| compound | space group | system | method | remark | result |
|---|---|---|---|---|---|
| In2SnS | I-42d | +0.75% uniaxial strain along [110] | r²SCAN | - | frequency of the lowest Γ-point optical mode (negative values denote imaginary frequencies) 42.75 cm-1 |
| Ru₄NiAu | #123 | - | r2SCAN+rVV10 | - | E_f 0.2 eV per atom |
| ZrSSe | P21/m | -0.75% biaxial strain in the (100) plane | HSE06+D3 | - | unit-cell parameter a 6.220 Å; unit-cell edge length b 3.693 Å; c 6.383 Å; ρ 4.582 g/cm3; mean nearest-neighbor separation 2.585 Å; shortest Se–neighbor distance in the first coordination shell 2.671 Å |
| HfZrRh₂Sb₂ | #160 | - | GGA-PBEsol | - | calculated direct band gap 1.552 eV |
| ZrTiFeAl₃ | #160 | - | EAM (force field) | doubtful: it relaxed to a cell whose proportions differ from the given one's by over 8% | VRH shear modulus G 40.44 GPa; isotropic Young's modulus in the Voigt–Reuss–Hill (VRH) scheme 108.6 GPa; elastic modulus C11 189.1 GPa; elastic modulus C12 97.28 GPa; elastic modulus C13 83.29 GPa; elastic modulus C33 143.3 GPa |
| Hf₃NbAl₂ | #164 | - | GGA-PBEsol | - | E_f -0.3 eV per atom |
| RaS2 | C2/c | -1.6% biaxial strain in the (001) plane | TASK | - | calculated bandgap 2.5 eV |
| In4NP3 | R3m | +1% biaxial strain in the (0001) plane | HSEsol | - | calculated bandgap 0.0 eV |
| WCo | #51 | - | PET-OMat-S (machine-learned potential) | - | E_f 0.1 eV per atom |
| K₂NaLiS₂ | #115 | - | GGA-PBEsol | - | CBM effective mass 0.31 m0 |
| ReAlPb | I4mm | - | r²SCAN | - | E_f 0.3 eV per atom |
| Mg₃HgZn₄S₈ | #156 | - | r²SCAN | - | CBM effective mass 0.26 m0 |